Computed values

crystal & system & method & remark & result \\
\hline
hydroxylated monoclinic HfO2(-111), with 2.3 terminal OH and 2.3 bridging OH per nm² & band of the twist of CH2 bonded to C and S (mixed with the rock of CH3 bonded to C; wag of CH2 bonded to C and S; one mode per cell) at the reacting site after the step OH* + EtSH → SEt* + H2O, 1.3 nm² cell & DFT-PBEsol & not checked against measurements; the product may have lower forms; rough, from few k-points & IR intensity per cell summed over both in-plane directions 4.0 km/mol \\
a-InGaZnO4 at a low density of 5.53 g/cm³ & O atom (bonded to 2 Ga and 1 Zn; 3.26 Å from the defect) at interstitial H (charge -1; as H on metal; nearest metals Zn at 1.6 Å, Zn at 2.0 Å, Zn at 2.6 Å, Ga at 3.1 Å and Ga at 3.2 Å) & DFT-r2SCAN & such values missed their lab check; a learned potential made the glass; usually not the lowest form at this charge & electric quadrupole coupling constant C_Q of the O-17 nucleus 4.80 MHz; quadrupole asymmetry parameter η 0.36 \\
amorphous ternary oxide containing indium and zinc in a mole ratio of 1 to 1 & O atom (bonded to 2 In and 2 Zn; 2.93 Å from the defect) at interstitial H (charge -1; as H on metal; nearest metals Zn at 1.7 Å, Zn at 1.8 Å, In at 2.8 Å, Zn at 2.9 Å and Zn at 3.1 Å) & HSE06 on r2SCAN geometries & such values missed their lab check; a learned potential made the glass; usually not the lowest form at this charge & electric quadrupole coupling constant C_Q of the O-17 nucleus -2.19 MHz \\
amorphous In_1Ga_4Zn_1O_x & - & DFT-r2SCAN & a learned potential made the glass & ⟨CN⟩ of O 3.23 \\
La-doped wurtzite GaN with La on 16.7% of cation sites & (0001) growth plane, 0% biaxial strain, one quasi-random Ga40La8N48 simulation cell, free of domain walls & DFT (LDA) & not checked against measurements & piezoelectric stress coefficient e33 1.04 C/m2; piezoelectric stress coefficient e31 -0.58 C/m2; piezoelectric stress coefficient e15 -0.49 C/m2; effective piezoelectric stress coefficient e31,f of a clamped film -0.97 C/m2 \\
amorphous In-Ga-Zn oxide (In:Ga:Zn = 1:1:2) & O atom (bonded to 2 In, 1 Ga and 1 Zn; 3.35 Å from the defect) at an O vacancy (charge 0; the missing O was bonded to 2 In and 2 Zn; nearest metals Zn at 1.7 Å, In at 1.7 Å, In at 2.3 Å, Zn at 3.0 Å and Ga at 3.5 Å) & DFT-r2SCAN & not checked against measurements; a learned potential made the glass; the structure isn't a minimum in HSE06; with the core hole its sign may differ & initial-state O 1s core-level binding energy shift relative to the O average in the defect-free film 0.66 eV; initial-state oxygen 1s core-electron binding energy minus that of the same atom without the defect -0.18 eV \\
gaseous GeH2(OMe)2 & name: dimethoxygermane & ωB97X-D3(BJ) & - & Hirshfeld charge on Ge 0.48 e; Hirshfeld charge per terminal H on the central Ge atom -0.05 e; Hirshfeld charge per OMe ligand -0.19 e \\
crystalline silicon (Fd-3m) doped to 1.5×10²¹ cm⁻³ with substitutional antimony (3.12 atomic percent) & periodically repeated neutral dopants, lattice constants fixed at the undoped r2SCAN values, no SOC & LAK on r2SCAN geometries & not checked against measurements & free-electron count per dopant 1 \\